{"compound": "amorphous Si:H (9 at.% H, ρ = 2.272 g/cm³)", "method": "r2SCAN+rVV10", "remark": "a learned potential made the glass; this method failed its lab check; its conductivities tend to be low", "kAF (T = 300 K) [W/mK]": 0.730, "thermal diffusivity α at 300 K [mm²/s]": 0.428}
{"compound": "amorphous tantalum lead niobium oxide (Pb/(Ta+Pb+Nb) = 0.36, Nb/(Ta+Pb+Nb) = 0.06)", "method": "r2SCAN+rVV10", "remark": "a learned potential made the glass; this method failed its lab check; its conductivities tend to be low", "kAF (T = 300 K) [W/mK]": 0.518, "thermal diffusivity α at 300 K [mm²/s]": 0.251}
{"compound": "amorphous Sn45Zn21Ga20Zr14 oxide", "method": "r2SCAN+rVV10", "remark": "a learned potential made the glass; this method failed its lab check; its conductivities tend to be low", "kAF (T = 300 K) [W/mK]": 0.885, "thermal diffusivity α at 300 K [mm²/s]": 0.345}
{"compound": "amorphous Sb40As26Se34", "method": "r2SCAN+rVV10", "remark": "a learned potential made the glass; this method failed its lab check; its conductivities tend to be low", "kAF (T = 300 K) [W/mK]": 0.180, "thermal diffusivity α at 300 K [mm²/s]": 0.130}